First-principles data

With r²SCAN ΔSCF, we obtain for a nearest-neighbor Va_{Sb}–H_{i} pair in gallium antimonide (GaSb) (charge 0, atom: Ga with 3 Sb at 2.61 Å, 3.1 Å from the defect) (remark: such values missed their lab check, which had only other elements; one k-point can split like atoms by about 0.3 eV) an initial-state contribution to the Ga 2p core-level shift relative to the perfect crystal of 0.48 eV.
Calculations on a Ga atom (bonded to 3 N at 1.98 to 2.00 Å; 0.0 Å from the defect's centre; 0.8 Å into the GaN from the interface at the Ga face (0001) of GaN) at a Ga dangling bond (backed by three N) (charge 0; spin moment 1 μB; 0.8 Å into the GaN from the interface at the Ga face (0001) of GaN) in a stack of Al2SiO5 film on the GaN(0001) substrate with PBEsol ΔSCF on HSE06 geometries (remark: atoms' shifts narrowly missed their lab check; one small model of the interface) yield a Ga 2p ΔBE, initial-state part (with defect minus without, same atom) of 0.18 eV and a final-state component of the Ga 2p CLS vs. the same atom in the defect-free cell of -0.15 eV.